DFT (LDA) run on Mg2ZnHgTe4 (space group Pm, No. 6) finished: theoretical band gap E_g = 0.9 eV
DFT (LDA) run on Mo2Co3Pt4 (space group C2/m) finished: theoretical band gap E_g = 0.0 eV
hybrid DFT (HSE06) run on Mg4Zn2CoNiF16 (space group P-1, No. 2) finished: theoretical band gap E_g = 5.3 eV
hybrid DFT (HSE06) run on YInSn (space group P3m1, No. 156) finished: theoretical band gap E_g = 0.0 eV
GW (G₀W₀@PBE) run on InAl3As2P2 (space group Pmm2) finished: theoretical band gap E_g = 1.8 eV
SCAN+rVV10 run on TiNb2Mo5 (space group I4/mmm, No. 139) finished: theoretical band gap E_g = 0.0 eV
HISS run on SrSiV2O8 (10-10) surface (space group P-3, No. 147), 9.2 Å film finished: theoretical band gap E_g = 5.4 eV
r2SCANh run on Cu4SiGeSe6 (space group Cm, No. 8) finished: theoretical band gap E_g = 1.1 eV
DFT (r2SCAN) run on TaRh (101) surface (space group P4/mmm, No. 123), 9.1 Å film finished: theoretical band gap E_g = 0.0 eV; vs observed: bulk TaRh (phase not stated): band gap 0 eV (a metal, no gap)
hybrid DFT (HSE06) run on Ge4TeSe3 (space group R-3m, No. 166) finished: theoretical band gap E_g = 0.2 eV
HSEsol+SOC run on RuPt2Ni2Al5 (space group P4mm), (110) surface, 6.4 Å film finished: theoretical band gap E_g = 0.0 eV
GW (G₀W₀@PBEsol) run on AgAl2In3Se8 (space group P-4) finished: theoretical band gap E_g = 1.3 eV
DFT (r2SCAN) run on TaW2Mo8 (space group C2/m), (110) surface, 12.4 Å film finished: theoretical band gap E_g = 0.0 eV
PBE0-1/3 run on Ba2AuAs (space group Fm-3m, No. 225) finished: theoretical band gap E_g = 1.9 eV
r2SCAN+rVV10 run on BaSrAl2 (space group Cmcm, No. 63) finished: theoretical band gap E_g = 0.0 eV
mBEEF run on CdAl4Sb4S (space group R3m), (11-20) surface, 6.5 Å film finished: theoretical band gap E_g = 0.7 eV
DFT (LDA) run on Ti3ZnAl2 (101) surface (space group P4/mmm, No. 123), 10.8 Å film finished: theoretical band gap E_g = 0.0 eV
HSE06+D3(BJ) run on Ti3S4Te2 (space group C2/m, No. 12) finished: theoretical band gap E_g = 0.0 eV
DFT (PBEsol) run on WMoRuPt (space group Pmmm, No. 47) finished: theoretical band gap E_g = 0.0 eV
DFT (r2SCAN) run on Fr2Sb3 (space group Fmmm, No. 69) finished: theoretical band gap E_g = 0.5 eV
hybrid DFT (HSE06) run on Al2InGa5As7Sb (space group Pm, No. 6) finished: theoretical band gap E_g = 0.4 eV
DFT (r2SCAN) run on Sc4Al2As5Se (space group P1, No. 1) finished: theoretical band gap E_g = 0.0 eV
r2SCAN+D3(BJ) run on Ca2Pd2CuGe3 (space group Pm, No. 6) finished: theoretical band gap E_g = 0.0 eV
hybrid DFT (HSE06) run on CoCu4, (0001)-oriented slab, about 10 Å thick ({111} on the underlying cubic axes), with Fe for the outermost Cu finished: theoretical band gap E_g = 0.0 eV
OFR2 run on Ag4Al3 (space group C2/m, No. 12) finished: theoretical band gap E_g = 0.0 eV
DFT (PBEsol) run on TiCoNiZn (110) surface (space group F-43m, No. 216), 4.1 Å film finished: theoretical band gap E_g = 0.0 eV
hybrid DFT (HSE06) run on RbLi2SbBr6 (space group R-3, No. 148) finished: theoretical band gap E_g = 3.7 eV
hybrid DFT (HSE06) run on SrAu2SnS4 (space group I222, No. 23) finished: theoretical band gap E_g = 1.9 eV
hybrid DFT (HSE06) run on BaFeSi3 (space group I4mm, No. 107) finished: theoretical band gap E_g = 0.0 eV
hybrid DFT (HSE06) run on Bi2Ti2O7 (110) surface (space group C2/m, No. 12), 5.6 Å film finished: theoretical band gap E_g = 3.5 eV; vs observed: bulk Bi2Ti2O7 (pyrochlore, Fd-3m): band gap 2.8 eV (approximate)
DFT (PBEsol) run on Zn3Al (space group R-3m), (11-20) surface, 5.6 Å film finished: theoretical band gap E_g = 0.0 eV
DFT (LDA) run on Y4NiPd3Si2 (space group Cm, No. 8) finished: theoretical band gap E_g = 0.0 eV